Within r2SCAN meta-GGA, MnYGe₃ (space group P6₃/mmc, #194) is found to have a reflectance (450 nm) of 54 %, a reflectance (550 nm) of 54 %, a reflectance (633 nm) of 55 % and a reflectance (650 nm) of 54 %.
Within r2SCAN meta-GGA, Al₂CuNi₂ (space group C2/c, #15) is found to have a reflectance (450 nm) of 40 %, a reflectance (550 nm) of 51 %, a reflectance (633 nm) of 58 % and a reflectance (650 nm) of 60 %.
Ir₂NiCo (space group C2/m, #12) was studied in r2SCAN meta-GGA, where its reflectance (450 nm) equals 67 %, its reflectance (550 nm) equals 68 %, its reflectance (633 nm) equals 71 % and its reflectance (650 nm) equals 72 %.
Within r2SCAN meta-GGA, In₃Cu₂PtLa₃ (space group P6̄2m, #189) is found to have a reflectance (450 nm) of 56 %, a reflectance (550 nm) of 54 %, a reflectance (633 nm) of 54 % and a reflectance (650 nm) of 54 %.